Calculated properties

We ran DFT-LDA on Th4O4SeS3 (I4mm, No. 107) (remark: doubtful: it includes the strain energy of another functional's geometry) and found that its energy of mixing ΔE_mix (reference states: ThOSe and ThOS, both in space group P4/nmm) is 8.312 meV atom⁻¹.